crystal & space group & system & method & remark & defect formation energy [eV] & expt. \\
\hline
TaNb5As6 & P-6m2 & neutral Nb vacancy (site 2 of 3), 36-atom cell, from the pure elements & LAK & doubtful: it includes the strain energy of another functional's geometry & 3.89 & - \\
ordered Sn$_{0.5}$Ge$_{0.5}$O$_{2}$ & Cmmm, No. 65 & neutral Li interstitial, 24 atoms per supercell, pure elements as reference & PBE+D3(BJ) & doubtful: it includes the strain energy of another functional's geometry & -0.57 & - \\
GeSb$_{2}$Se$_{2}$Te$_{2}$ & R3m, No. 160 & neutral Sb-on-Se antisite (next to 3 Ge), 28 atoms per supercell, pure elements as reference & LDA & doubtful: it includes the strain energy of another functional's geometry & 0.71 & - \\
Sc$_{5}$InN$_{6}$ & P$\bar{3}$m1, No. 164 & neutral N-site vacancy (site 1 of 3), 48 atoms per supercell, pure elements as reference & r2SCAN & - & 4.10 & - \\
As$_{4}$P & Cm, No. 8 & neutral As-site vacancy (site 3 of 8), 30-atom cell, P-rich growth conditions & PBE & doubtful: it includes the strain energy of another functional's geometry & 0.81 & - \\
Mo3ReS6Se2 & Cm & neutral Mo vacancy (site 2 of 3), 24-atom cell, from the pure elements & PET-OMAD-S (machine-learned potential) & doubtful: it includes the strain energy of another functional's geometry & 5.74 & - \\
VMn & Pm$\bar{3}$m, No. 221 & neutral vanadium-site vacancy, 32-atom cell, Mn-rich growth conditions & SevenNet-l3i5 (machine-learned potential) & - & 1.48 & - \\
ordered AlP$_{0.5}$As$_{0.5}$ & R3m, No. 160 & neutral P-site vacancy (site 2 of 2), 32 atoms per supercell, pure elements as reference & PET-OMat-S (machine-learned potential) & - & 3.95 & - \\
Hf$_{2}$TiVO$_{8}$ & P2/m, No. 10 & neutral vanadium-on-Hf antisite, 24 atoms per supercell, pure elements as reference & RPBE & doubtful: it includes the strain energy of another functional's geometry & 3.29 & - \\
ScAl$_{2}$N$_{3}$ & P$\bar{3}$m1, No. 164 & neutral Al-on-Sc antisite, 36 atoms per supercell, pure elements as reference & LDA & doubtful: it includes the strain energy of another functional's geometry & 1.10 & - \\
Laves phase CsBi$_{2}$ & - & neutral Cs-site vacancy, 24-atom cell, Cs-rich growth conditions & PBEsol & doubtful & 1.95 & - \\
Sb$_{2}$Se$_{2}$Te & R3m, No. 160 & neutral Sb self-interstitial, +2% biaxial (0001) strain, 35-atom supercell, elemental reference states & LDA & doubtful: it includes the strain energy of another functional's geometry & 1.90 & - \\
AuCu3-type ScIn3 & Pm-3m & neutral In vacancy, 32-atom cell, Sc-rich & PBEsol & - & 0.18 & - \\
SnSiGe2 & P3m1 & neutral Sn vacancy (site 3 of 3), 36-atom cell, from the pure elements & r2SCAN & doubtful: it includes the strain energy of another functional's geometry & 2.70 & - \\
wurtzite MgTe & P63mc & neutral Mg interstitial, 36-atom cell, Te-rich & LDA & doubtful: it includes the strain energy of another functional's geometry & 3.30 & - \\
ordered ScIn$_{0.5}$Ga$_{0.5}$O$_{3}$ & Cm, No. 8 & neutral O-site vacancy (next to 2 Ga), 30 atoms per supercell, pure elements as reference & SevenNet-l3i5 (machine-learned potential) & - & 4.89 & - \\
Al$_{4}$HfZrC$_{5}$ & R3m, No. 160 & neutral Al-site vacancy (site 1 of 4), 33 atoms per supercell, pure elements as reference & PET-OMat-S (machine-learned potential) & - & 5.18 & - \\
ordered In$_{0.5}$Ga$_{0.25}$Al$_{0.25}$As & Pmm2, No. 25 & neutral Al-on-Ga antisite, 32 atoms per supercell, pure elements as reference & PBEsol & - & -0.26 & - \\
Zn2SeTe & P3m1 & neutral Te vacancy, 36-atom cell, from the pure elements & PBEsol & - & 2.60 & - \\
ordered Sn$_{0.75}$Ge$_{0.25}$O$_{2}$ & Pmmm, No. 47 & neutral O-site vacancy (site 1 of 4), 24 atoms per supercell, pure elements as reference & PBEsol & - & 3.87 & - \\
D019 ZrNi3 & P63/mmc & neutral Zr vacancy, 24-atom cell, Ni-rich & MACE-MPA-0 (machine-learned potential) & - & 2.59 & - \\
MgInAlO$_{4}$ & Imma, No. 74 & neutral Al-site vacancy, 28 atoms per supercell, pure elements as reference & PBEsol & - & 11.33 & - \\
Mg2CdZnO4 & P3m1 & neutral Zn vacancy, 32-atom cell, from the pure elements & MACE-MPA-0 (machine-learned potential) & - & 4.68 & - \\
fcc Co & - & neutral vacancy, 27 atoms per supercell, pure elements as reference & PBEsol & - & 2.04 & Co (fcc, Fm-3m): vacancy formation energy 1.25 eV (polycrystal, 833 to 1333 K, inferred from quenched-in internal friction, attribution to single vacancies uncertain, quenching) \\
C$_{5}$Si & P3m1, No. 156 & neutral C-site vacancy (site 2 of 5), Si-rich limit, 54-atom supercell under +0.75% (0001) biaxial strain ({111} of the parent cubic lattice) & PBE+D3(BJ) & doubtful: it includes the strain energy of another functional's geometry & 0.78 & - \\
MAX-phase Ti$_{2}$AlN & - & neutral N-site vacancy, 32 atoms per supercell, pure elements as reference & MACE-MPA-0 (machine-learned potential) & - & 4.35 & - \\
TiMoSe$_{2}$Te$_{2}$ & P$\bar{6}$m2, No. 187 & neutral Te-site vacancy, 24 atoms per supercell, pure elements as reference & rev-vdW-DF2 & - & 1.40 & - \\
Ge$_{3}$N$_{4}$ & I$\bar{4}$3d, No. 220 & neutral Ge self-interstitial, 28-atom cell, Ge-rich growth conditions & LDA & - & 7.21 & - \\
ordered Ta$_{0.5}$Nb$_{0.5}$WSe$_{4}$ & P$\bar{6}$m2, No. 187 & neutral W-site vacancy, 36 atoms per supercell, pure elements as reference & SevenNet-l3i5 (machine-learned potential) & doubtful: it includes the strain energy of another functional's geometry & 2.98 & - \\
GeSi$_{2}$N$_{4}$ & Pm, No. 6 & neutral Ge-site vacancy (site 2 of 2), 28 atoms per supercell, pure elements as reference & PBEsol & - & 9.11 & - \\
TaNbCN & P3m1, No. 156 & neutral Ta-site vacancy, 36 atoms per supercell, pure elements as reference & PBEsol & - & 2.58 & - \\
Ba2HgZnO4 & P4/mmm & neutral O vacancy (5-fold site), under +2% of biaxial strain in the (001) plane (on the ordered crystal's own axes), 32-atom cell, from the pure elements & PBEsol & doubtful: it includes the strain energy of another functional's geometry & 1.89 & - \\